Calculated properties

Q: What does Boltzmann equation in PET-MAD, on a structure that the potential relaxed and DFT didn't give for hexagonal B1 Hf1 O4 Rb1 (P-62m) (temperature: 300)?
A: The phonon ⟨Γ/ω⟩ at room temperature (MLIP, BTE) is 12.6 %.

Q: What does r2SCAN+rVV10, for the best-conducting or the mean polarisation give for tetragonal Hg1 Mg1 Na2 P1 (P4/nmm)?
A: The energy ħω_pl of the lowest plasma resonance (highest-conductivity or mean polarisation) is 1.57 eV.

Q: What does r²SCAN give for NaHfZrN3 (C2/m)?
A: The cell volume per atom is 12.2 A^3/atom.

Task: estimate the r²SCAN result for Ac2OsTe (Fm-3m).
Answer: D_calc 10.83 g cm⁻³, decomposition energy (negative if stable) 623 meV/atom, atomization energy per atom 4.65 eV/atom and DOS at E_F 0.30 per eV per atom

Q: What does DD-r2SCANH with spin-orbit coupling give for hexagonal I1 K1 (P6_3/mmc)?
A: The bandgap difference (lowest direct − fundamental, DD-r2SCANH) is 0.00 eV.

Task: estimate the GGA-PBEsol result for Pd3Si (I4/mcm).
Answer: theoretical band-gap energy 0.00 eV

Q: What does r2SCAN+rVV10 give for tetragonal Cd1 Cu2 Se4 Ti1 (I-42m)?
A: The total (electronic + ionic) dielectric constant is 14.3.

Q: What does r²SCAN give for orthorhombic Br3 Rb1 Sr1 (Pnma)?
A: The cell volume per atom is 38.8 A^3/atom.

Task: estimate the r²SCAN result for hexagonal Ca1 Cd1 Sn1 (P-62m) (wavelength: 633, thickness: 10).
Answer: flat-surface solar absorptance 43 %, light transmittance τ_v of a layer of thickness 10 nm under daylight illumination 15 %, spectral width of the hyperbolic region 0.00 eV and difference in reflectivity between polarization directions at a wavelength of 633 nm 6 points

Q: What does r²SCAN give for trigonal Se1 Te1 Ti1 (P3m1)?
A: The enthalpy of formation is -1.07 eV/atom.

Task: estimate the r²SCAN result for orthorhombic Cd1 Hg1 Mg1 (Amm2).
Answer: flat-surface solar absorptance 14 %, Q_LSP (−ε′/ε″) at 300 nm 3.82, R(300 nm) 85 %, light transmittance τ_v of a layer of thickness 10 nm under daylight illumination 17 %, difference in reflectivity between polarization directions at a wavelength of 300 nm 1 points and intermediate principal plasma energy normalized to the largest 0.91

Task: estimate the r²SCAN result for Nd4Ti4O9Se5 (P4/mmm) (remark: without LO-TO splitting).
Answer: ω_max(Γ) 932 cm^-1

Task: estimate the r2SCAN+rVV10 result for rhombohedral P2 Se6 Sn1 (R3).
Answer: net magnetization 0.00 μB/atom

Task: estimate the HSE result for ZnThTeO6 (P312).
Answer: theoretical E_g^dir 4.96 eV, D_calc 7.33 g cm⁻³ and decomposition energy (negative if stable) -8 meV/atom

Q: What does r²SCAN give for tetragonal Cu1 Hf1 Si2 (P4/nmm)?
A: The enthalpy of formation is -0.47 eV/atom.

Q: What does linear response in PBEsol, with spin-orbit coupling give for cubic Ba1 Bi4 La3 (Pm-3m)?
A: The λ with SOC is 0.32.